Computed values

Within HSE06, a N3≡Si• dangling bond near the Si3N4/Al0.25Ga0.75N polar-face interfaces (1.0 Å into the amorphous Si3N4 from interface 2, the N face, (000-1), of Al0.25Ga0.75N against Si3N4) (remark: one site in one model; this method missed its lab check; includes rebonding) is found to have a vertical level above valence band of Al0.25Ga0.75N (charge 0 to +1) of 1.29 eV, a relaxation energy after the vertical transition (charge 0 to +1) of 1.94 eV and a mass-weighted displacement ΔQ between the charge states (+1/0) of 8.1 amu^½ Å.